Simulation summary

Ta10Ge3Si3 (Fmm2), neutral Ge vacancy (next to 1 Si and 8 Ta), 32-atom cell / PBE / mean outward relaxation of the nearest neighbours around the defect: -0.084 angstrom / largest atomic shift in the host crystal: 0.170 angstrom
InGa4P5 (Imm2), neutral In-on-Ga antisite (site 2 of 2), 30-atom cell / PBE / mean outward relaxation of the nearest neighbours around the defect: 0.135 angstrom / largest atomic shift in the host crystal: 0.143 angstrom
ZrSiS (zirconium silicon sulfide) (P4/nmm), neutral sulfur-on-silicon antisite (S<sub>Si</sub>), supercell size: 24 atoms / r2SCAN / mean outward relaxation of the nearest neighbours around the defect: 0.027 angstrom / largest atomic shift in the host crystal: 0.082 angstrom
TiGeO<sub>4</sub> (Cmmm), neutral oxygen vacancy (V<sub>O</sub>) (next to 2 Ge and 1 Ti), supercell size: 24 atoms / PBE / mean outward relaxation of the nearest neighbours around the defect: 0.044 angstrom / largest atomic shift in the host crystal: 0.287 angstrom
tetragonal beryllium sulfate, neutral beryllium vacancy (V<sub>Be</sub>), supercell size: 30 atoms / PBE / mean outward relaxation of the nearest neighbours around the defect: 0.051 angstrom / largest atomic shift in the host crystal: 0.327 angstrom
Cd<sub>5</sub>Mg<sub>3</sub>Se<sub>2</sub>Te<sub>6</sub> (R3m), neutral magnesium-on-cadmium antisite (Mg<sub>Cd</sub>) (site 2 of 5), supercell size: 48 atoms / LDA / mean outward relaxation of the nearest neighbours around the defect: -0.021 angstrom / largest atomic shift in the host crystal: 0.023 angstrom
C<sub>4</sub>Si (R-3m), neutral carbon vacancy (V<sub>C</sub>) (site 4 of 4), supercell size: 70 atoms / r2SCAN / mean outward relaxation of the nearest neighbours around the defect: 0.263 angstrom / largest atomic shift in the host crystal: 0.294 angstrom
AlGaIn2P4 (P-42m), neutral Ga monovacancy (V_Ga), 32-atom cell / PBE / mean outward relaxation of the nearest neighbours around the defect: -0.048 angstrom / largest atomic shift in the host crystal: 0.082 angstrom
α-BiB3O6 (C2), neutral B vacancy (4-fold site), 30-atom cell / r2SCAN / mean outward relaxation of the nearest neighbours around the defect: 0.116 angstrom / largest atomic shift in the host crystal: 0.237 angstrom
BiLa<sub>4</sub>Sb<sub>3</sub> (Pm-3m), neutral lanthanum vacancy (V<sub>La</sub>) (next to 2 Bi and 4 Sb), supercell size: 32 atoms / r2SCAN / mean outward relaxation of the nearest neighbours around the defect: 0.029 angstrom / largest atomic shift in the host crystal: 0.059 angstrom
Ge7Si3 (R3m), neutral Si vacancy (site 2 of 3), 30-atom cell / PBE / mean outward relaxation of the nearest neighbours around the defect: -0.283 angstrom / largest atomic shift in the host crystal: 0.431 angstrom
NbTaHfC<sub>3</sub> (Imm2), neutral carbon vacancy (V<sub>C</sub>) (site 2 of 3), supercell size: 30 atoms / PBEsol / mean outward relaxation of the nearest neighbours around the defect: 0.086 angstrom / largest atomic shift in the host crystal: 0.117 angstrom